| crystal | space group | case | lab value | theory | remark | surface formation energy [J/m^2] |
|---|---|---|---|---|---|---|
| Hf$_{2}$CuIn(100) surface | I4/mmm, #139 | film 11.0 angstroms in thickness | - | PET-OMat-S (machine-learned potential) | - | 1.48 |
| La$_{3}$Cu$_{2}$Zn(110) surface | P4/mmm, #123 | film 7.7 angstroms in thickness | - | HSE | doubtful: it includes the strain energy of another functional's geometry | 0.83 |
| Ga$_{3}$PAs$_{2}$(110) surface | C222$_{1}$, #20 | film 10.6 angstroms in thickness | - | HISS+SOC | doubtful: it includes the strain energy of another functional's geometry | 1.28 |
| CaRu4Sn6 | I-42m | (001) surface, 9.8 Å film | - | rMS-RPBEl | doubtful: it includes the strain energy of another functional's geometry | 1.40 |
| LaRhPF | P4/nmm | (100) surface, 5.8 Å film | - | GGA-PBEsol | - | 1.32 |
| Mn$_{2}$Pt$_{5}$Zn(100) surface | Pbam, #55 | film 5.4 angstroms in thickness | - | MACE-MPA-0 (machine-learned potential) | - | 1.87 |
| CaNi$_{4}$Si$_{6}$(001) surface | I$\bar{4}$2m, #121 | film 4.2 angstroms in thickness | - | MACE-MPA-0 (machine-learned potential) | - | 1.37 |
| Co$_{2}$B(100) surface | I4/mcm, #140 | film 9.8 angstroms in thickness | - | HISS | doubtful: it includes the strain energy of another functional's geometry | 1.52 |
| Y$_{5}$PtS$_{4}$(100) surface | I4/mmm, #139 | film 5.9 angstroms in thickness | - | GGA-PBEsol | - | 1.24 |
| Al$_{2}$TeSe$_{4}$(100) surface | I4/m, #87 | film 11.2 angstroms in thickness | - | PET-OMat-S (machine-learned potential) | - | 0.19 |
| K$_{2}$CdSbH(010) surface | P2$_{1}$/m, #11 | film 9.6 angstroms in thickness | - | r²SCAN | - | 0.34 |
| ZnTe(11$\bar{2}$0) surface | P6$_{4}$22, #181 | film 11.4 angstroms in thickness | ZnTe (F-43m): surface energy 0.56 J/m² ((110) face, fracture energy, fracture experiments) | r²SCAN | - | 0.39 |
| Zr8CN2 | C2/m | (010) surface, 11.5 Å film | - | r2SCAN+D3(BJ) | - | 2.26 |
| InAlBSb$_{3}$(010) surface | Imm2, #44 | film 4.2 angstroms in thickness | - | HSE | doubtful: it includes the strain energy of another functional's geometry | 0.43 |
| CaCuBi(001) surface | P4/nmm, #129 | film 13.8 angstroms in thickness | - | SevenNet-l3i5 (machine-learned potential) | - | 0.19 |
| Sc$_{4}$HfN$_{4}$(10$\bar{1}$1) surface | R$\bar{3}$m, #166 | film 5.5 angstroms in thickness | - | HSE | doubtful: it includes the strain energy of another functional's geometry | 2.36 |
| Fe$_{2}$CoPd$_{3}$(101) surface | P4/mmm, #123 | film 10.3 angstroms in thickness | - | GGA-PBEsol | - | 2.24 |
| La5PAs4 | Immm | (100) surface, 4.3 Å film | - | DFT-LDA | doubtful: it includes the strain energy of another functional's geometry | 1.13 |
| CrNi$_{2}$(001) surface | I4/mmm, #139 | film 16.0 angstroms in thickness | - | DFT-LDA | - | 3.04 |
| Al5PAsSb3 | Imm2 | (010) surface, 6.3 Å film | - | HSE12 | doubtful: it includes the strain energy of another functional's geometry | 0.75 |
| CsClF(110) surface | I4/mmm, #139 | film 6.0 angstroms in thickness | - | SOGGA | doubtful: it includes the strain energy of another functional's geometry | 0.10 |
| BaSrZnAl | R3m | (11-20) surface, 8.9 Å film | - | r2SCAN+SOC | doubtful: it includes the strain energy of another functional's geometry | 0.59 |
| Bi$_{2}$InS$_{4}$Cl(010) surface | C2/m, #12 | film 9.7 angstroms in thickness | - | SevenNet-l3i5 (machine-learned potential) | - | 0.39 |
| WPt5 | Cmmm | (100) surface, 3.9 Å film | - | r²SCAN | - | 2.16 |